Simulation summary

* gas-phase adduct of Ta(CH3)3Cl2 with HCOOH preceding protonolysis to Ta(HCOO)(CH3)3Cl and HCl, multiplicity = 1: r²SCAN-D4//ωB97X-D3(BJ) (remark: not checked against measurements) enthalpy at 298 K relative to the separated reactants -36.5 kJ/mol